DFT results

With DFT-r2SCAN, we obtain for Fe at infinite dilution in MnCu3 (Pm-3m) (remark: it replaces Cu; with a chemical potential of 0.0 eV for the replaced atom) an E_sol relative to the pure solute element of 0.37 eV. Calculations on a dilute B dopant on a Si site (B_{Si}) in TiCoSi (Pnma) with DFT-r2SCAN (remark: with a chemical potential of -1.37 eV for the replaced atom) yield an E_sol relative to the pure solute element of -0.46 eV. Calculations on Si at infinite dilution in YPd5Al2 (I4/mmm) with DFT-r2SCAN (remark: it replaces Al; with a chemical potential of -1.57 eV for the replaced atom) yield an E_sol relative to the pure solute element of -0.81 eV. With DFT-r2SCAN, we obtain for Mn at infinite dilution in ScPd2Ga (Fm-3m) (remark: it replaces Sc; with a chemical potential of -1.38 eV for the replaced atom) an E_sol relative to the pure solute element of -0.22 eV.